DFT results

crystal & system & method & remark & result \\
\hline
near-interface Si vacancy in a pseudomorphic Si$_{0.75}$Ge$_{0.25}$/Si(001) heterostructure & 7.5 Å on the Si side of interface 1, site bonded to 4 Si atoms & hybrid DFT (HSE06) & one site in one model; this method missed its lab check; includes rebonding & Franck–Condon (vertical) charge transition level, -1 → -2, above the Si$_{0.75}$Ge$_{0.25}$ valence band edge 0.98 eV; E$_{rel}$ (q: -1 → -2, after the vertical transition) 0.37 eV; Franck–Condon (vertical) charge transition level, -2 → -1, above the Si$_{0.75}$Ge$_{0.25}$ valence band edge 0.44 eV; E$_{rel}$ (q: -2 → -1, after the vertical transition) 0.18 eV; offset ΔQ of the potential energy minima in the configuration coordinate diagram, -1/-2 6.0 amu^½ Å \\
a Ge dangling bond (backed by two Si and one Ge) near the interface of SiO2 on relaxed Si0.75Ge0.25(001) & 0.9 Å into the Si0.75Ge0.25 from interface 1 & hybrid DFT (HSE06) & one site in one model; one charge is only metastable; this method failed its lab check on Si and SiC & Franck–Condon (vertical) charge transition level, +1 → 0, above the Si$_{0.75}$Ge$_{0.25}$ valence band edge 0.13 eV; E$_{rel}$ (q: +1 → 0, after the vertical transition) 0.40 eV; offset ΔQ of the potential energy minima in the configuration coordinate diagram, +1/0 3.5 amu^½ Å \\
Si• with Ge, O and Si back bonds near the interface of HfO$_{2}$/SiO$_{2}$ on Si$_{0.75}$Ge$_{0.25}$(001) coherently strained to Si & 0.6 Å inside Si$_{0.75}$Ge$_{0.25}$ from interface 1, the top Si$_{0.75}$Ge$_{0.25}$ (001) surface capped by SiO$_{2}$ & hybrid DFT (HSE06) & one site in one model; this method failed its lab check on Si and SiC & Franck–Condon (vertical) charge transition level, +1 → 0, above the Si$_{0.75}$Ge$_{0.25}$ valence band edge 0.73 eV; E$_{rel}$ (q: +1 → 0, after the vertical transition) 0.47 eV; Franck–Condon (vertical) charge transition level, 0 → +1, above the Si$_{0.75}$Ge$_{0.25}$ valence band edge -0.04 eV; E$_{rel}$ (q: 0 → +1, after the vertical transition) 0.31 eV; offset ΔQ of the potential energy minima in the configuration coordinate diagram, +1/0 2.9 amu^½ Å \\